With r2SCAN+rVV10+SOC, we obtain for MnTe<sub>2</sub> [P6<sub>3</sub>/mmc] (remark: not the ground state) a net magnetic moment μ of 1.07 μ_B/atom.

Calculations on AlAgCo<sub>2</sub> [Fmmm] with LDA yield a net magnetic moment μ of 0.53 μ_B/atom.